First-principles data

## trigonal NbTaCN in P3m1, +2.4% (0001) biaxial strain
DFT-PBE results
electronic density of states near the Fermi level (within about 0.2 eV): 0.449 states/eV per atom
mean Fermi velocity ⟨v$_F$⟩: 4.606 10⁵ m/s

## cubic Mg$_3$As$_2$ in Pn$\bar{3}$m
r2SCAN+D3(BJ) results
frequency of the lowest Γ-point optical mode (negative values denote imaginary frequencies): -30.93 1/cm
direction-averaged optical dielectric constant: 7.840
zero-frequency electronic refractive index (directional average): 2.800
optical anisotropy Δn (n$_e$ − n$_o$): 0.000

## PbSn$_3$O$_4$, 2D sheet, +0.8% in-plane uniaxial strain perpendicular to the shortest lattice vector
HSE06@PBE results
remark: doubtful
conduction band minimum below the vacuum level: 2.4 eV

## NbTa2 in P-3m1
PET-OMat-S (machine-learned potential) results
frequency of the lowest Γ-point optical mode (negative values denote imaginary frequencies): 84.72 1/cm

## hexagonal NbSeTe in P$\bar{6}$m2, P$\bar{6}$m2 chemical order, 30% hetero-pairs
PBE+D3(BJ) results
unit-cell edge length a: 3.492 Å
c-axis length: 13.14 Å
mass density: 7.165 g/cm^3
mean NN distance: 2.694 Å

## Sr2HfZrN4 in C2/m, +1.5% uniaxial strain along [100]
DFT-PBEsol results
first-shell Hf bond distance (max.): 2.249 Å
average Poisson strain: -0.272 %

## K2AgGaH6 in Fm-3m, at 3 GPa
PET-OMAD-S (machine-learned potential) results
volume per atom: 11 Å^3/atom

## trigonal Mo$_3$HfN$_4$ in P$\bar{3}$m1, -3% (0001) biaxial strain
DFT-r2SCAN results
volume per atom: 10 Å^3/atom